Computed values

Zr2InAl (P4/mmm), +0.5% biaxial strain in the (100) plane by LDA (remark: without LO-TO splitting) → highest zone-center phonon frequency 311 cm-1
Pb3Hg2SeTe4 (R-3m) by LDA (remark: without LO-TO splitting) → highest zone-center phonon frequency 129 cm-1
PtAg2Cu3 (P2/m), on the lattice of NiAg2Cu3 by r²SCAN (remark: without LO-TO splitting) → highest zone-center phonon frequency 258 cm-1
InGa4P2As3 (R3m) by PET-OMat-S (machine-learned potential) (remark: without LO-TO splitting) → highest zone-center phonon frequency 353 cm-1
YSc3Ag4 (P4/mmm) by SevenNet-0 (machine-learned potential) (remark: without LO-TO splitting) → highest zone-center phonon frequency 196 cm-1
In2Ga2NSb3 (P3m1), on the lattice of In2Al2NSb3 by PET-OMAD-S (machine-learned potential) (remark: without LO-TO splitting) → highest zone-center phonon frequency 489 cm-1
Sr2ScSbO6 (I4/m), -0.8% biaxial strain in the (110) plane by r²SCAN (remark: without LO-TO splitting) → highest zone-center phonon frequency 804 cm-1
L12 PdCu3 (Pm-3m) by PET-MAD-S 1.6 (machine-learned potential) (remark: without LO-TO splitting) → highest zone-center phonon frequency 237 cm-1